Computed values

With transition-state theory on optB88-vdW//r2SCAN+rVV10, we obtain for dichlorodimethylsilane adsorbed on model SiOCH: methylated a-SiO2, 2.8 Si-CH3 nm⁻², 1.4 OH nm⁻² (1.45 nm² supercell, gas pressure 10 Pa) (remark: not checked against measurements; one patch of a glass that a learned potential made; the slab may have a lower form) a log10 of the equilibrium fractional coverage by the intact molecule at 250 °C, ignoring reactions of -5.7.